Calculated properties

[r2SCAN with spin–orbit coupling] lanthanum fluoride LaF3 [P-3c1, no. 165], electron transport (remark: The electrons are so heavy that they may hop rather than move in bands, which the calculation assumes): Seebeck coefficient at 300 K and a carrier concentration of 1e+18 cm⁻³ = -827 uV/K, Seebeck coefficient at 300 K and a carrier concentration of 1e+19 cm⁻³ = -629 uV/K, Seebeck coefficient at 300 K and a carrier concentration of 1e+20 cm⁻³ = -430 uV/K, Seebeck coefficient at 300 K and a carrier concentration of 1e+21 cm⁻³ = -230 uV/K
[r2SCAN] Hf(SeO3)2 [P21/c]: maximum polar LO phonon wavenumber = 916 cm⁻¹
[r2SCAN+rVV10] Sr2MgBi2 [Cmc21], at 600 K: frequency ω at which the normalized cumulative κL reaches 50% = 28 cm⁻¹, frequency ω at which the normalized cumulative κL reaches 90% = 68 cm⁻¹
[HSE06 with spin–orbit coupling] Ba(OH)2·3H2O [Pnma, no. 62], free holes (remark: The holes are so heavy that they may hop rather than move in bands, which the calculation assumes): Seebeck coefficient at 600 K and a carrier concentration of 1e+18 cm⁻³ = 809 uV/K, Seebeck coefficient at 600 K and a carrier concentration of 1e+19 cm⁻³ = 611 uV/K, Seebeck coefficient at 600 K and a carrier concentration of 1e+20 cm⁻³ = 413 uV/K, Seebeck coefficient at 600 K and a carrier concentration of 1e+21 cm⁻³ = 216 uV/K